PBEsol gives the $\mathrm{Mn_{Pd}}^{0}$ defect (site 2 of 4) in Pd$_9$Mn$_2$Zr (space group #123) (24-site supercell) a DOS near E$_F$ (about ±0.4 eV) of 0.540 states/eV per atom, a spin polarization around the Fermi energy of 17.40 %, a total spin moment m$_s$ of the cell of 21.47 Bohr magnetons and a largest single-site spin moment (m$_{max}$) of 3.994 Bohr magnetons.
vdW-DF-cx predicts that HgIn$_4$SeTe$_2$ (space group #10) has a DOS near E$_F$ (about ±0.4 eV) of 0.384 states/eV per atom.
HSE06 predicts that a neutral Ti-on-Ge antisite in Ti6PtGe2 (space group P-62m) (27-atom cell) has a DOS near E$_F$ (about ±0.4 eV) of 0.675 states/eV per atom.
vdW-DF-cx predicts that Sn$_3$Pd$_4$Sr$_2$As (space group #115) has a DOS near E$_F$ (about ±0.4 eV) of 0.480 states/eV per atom.
HSE03 gives Ga$_4$Zn$_3$PdSr$_2$ (space group #21) a DOS near E$_F$ (about ±0.4 eV) of 0.365 states/eV per atom.
r²SCAN predicts that the $\mathrm{v_{Cu}}^{0}$ defect in CuPt$_3$Ca$_3$ (space group #63) (42-site supercell) has a DOS near E$_F$ (about ±0.4 eV) of 0.381 states/eV per atom.
r²SCAN predicts that A15 RhNb$_3$ has a DOS near E$_F$ (about ±0.4 eV) of 0.821 states/eV per atom, an arithmetic mean of the Voigt and Reuss shear moduli of 94.44 GPa, an E$_{VRH}$ of 247.1 GPa, an elastic modulus C$_{11}$ of 405.3 GPa, an elastic modulus C$_{12}$ of 119.5 GPa and an elastic modulus C$_{44}$ of 71.15 GPa.
PBEsol gives Fe3PtNi12 (space group Pmmm) a DOS near E$_F$ (about ±0.4 eV) of 1.015 states/eV per atom, a spin polarization around the Fermi energy of -51.65 % and a largest single-site spin moment (m$_{max}$) of 2.863 Bohr magnetons.
PBEsol gives Al$_2$MnFe (space group #123) a DOS near E$_F$ (about ±0.4 eV) of 0.896 states/eV per atom, a spin polarization around the Fermi energy of -44.40 % and a largest single-site spin moment (m$_{max}$) of 2.176 Bohr magnetons.
PBEsol predicts that IrV$_{11}$ (space group #71) has a DOS near E$_F$ (about ±0.4 eV) of 1.221 states/eV per atom.
PBEsol predicts that Pd$_{12}$Rh$_2$Co (space group #12) (remark: doubtful: it relaxed to a cell whose proportions differ from the given one's by over 8%) has a DOS near E$_F$ (about ±0.4 eV) of 1.538 states/eV per atom, a spin polarization around the Fermi energy of -9.43 %, a largest single-site spin moment (m$_{max}$) of 2.112 Bohr magnetons and an energy of mixing ΔE$_{mix}$ (reference states: RhPd$_4$ and CoPd$_4$, both in space group R$\bar{3}$m) of 4.334 meV/atom.
rVV10 predicts that VZrHfTe$_2$Se$_4$ (space group #1) has a DOS near E$_F$ (about ±0.4 eV) of 0.506 states/eV per atom, a spin polarization around the Fermi energy of 60.19 %, a largest single-site spin moment (m$_{max}$) of 1.453 Bohr magnetons and an energy of mixing ΔE$_{mix}$ (reference states: HfZrVTe$_6$ and HfZrVSe$_6$, both in space group R3) of 6.021 meV/atom.
LDA predicts that V$_5$CAs$_3$ (space group #193) has a DOS near E$_F$ (about ±0.4 eV) of 0.887 states/eV per atom.
HISS gives the $\mathrm{Eu_{Sr}}$ defect in Al$_2$CuSr (space group #166) (1 of 8 replaced) a DOS near E$_F$ (about ±0.4 eV) of 0.371 states/eV per atom, a spin polarization around the Fermi energy of -13.01 %, a total spin moment m$_s$ of the cell of 10.95 Bohr magnetons and a largest single-site spin moment (m$_{max}$) of 7.148 Bohr magnetons.
r²SCAN+SOC gives the $\mathrm{N_{C}}^{0}$ defect in Ti$_2$Hf$_4$CN$_5$ (space group #156) (48-site supercell) a DOS near E$_F$ (about ±0.4 eV) of 0.308 states/eV per atom.
r²SCAN gives AlGa$_4$Au$_3$Y$_2$ (space group #21) a DOS near E$_F$ (about ±0.4 eV) of 0.335 states/eV per atom.
r²SCAN predicts that the $\mathrm{Sc_{Ru}}$ defect in Ru$_2$B$_3$ (space group #194) (1 of 16 replaced) has a DOS near E$_F$ (about ±0.4 eV) of 0.227 states/eV per atom.
LDA predicts that the $\mathrm{La_{Y}}$ defect (next to 3 As and 3 Te) in Y$_3$AsTe$_2$ (space group #164) (1 of 12 replaced) has a DOS near E$_F$ (about ±0.4 eV) of 0.514 states/eV per atom.
PBEsol gives the $\mathrm{v_{Ge}}^{0}$ defect in Co$_2$CaSiGe (space group #107) (25-site supercell) a DOS near E$_F$ (about ±0.4 eV) of 0.679 states/eV per atom.
r²SCAN+rVV10 predicts that GaCoMn$_2$ (space group #216) has a DOS near E$_F$ (about ±0.4 eV) of 0.421 states/eV per atom, a spin polarization around the Fermi energy of 5.20 % and a largest single-site spin moment (m$_{max}$) of 3.579 Bohr magnetons.
r²SCAN+D3(BJ)-ATM predicts that the $\mathrm{Sc_{Sn}}^{0}$ defect (site 1 of 2) in Sn$_3$Pt$_{12}$Sc (space group #123) (32-site supercell) has a DOS near E$_F$ (about ±0.4 eV) of 0.467 states/eV per atom.
HSEsol predicts that a lutetium dopant on an antimony site (site 1 of 3) in hexagonal Sb2Te (space group P-3m1, no. 164) (1/24 substitution) has a DOS near E$_F$ (about ±0.4 eV) of 0.178 states/eV per atom.
PBEsol predicts that the $\mathrm{Ti_{In}}$ defect in In$_2$Au (space group #225) (1 of 16 replaced) has a DOS near E$_F$ (about ±0.4 eV) of 0.413 states/eV per atom.
EV93 gives IrO2 (space group Pa-3) a DOS near E$_F$ (about ±0.4 eV) of 0.628 states/eV per atom.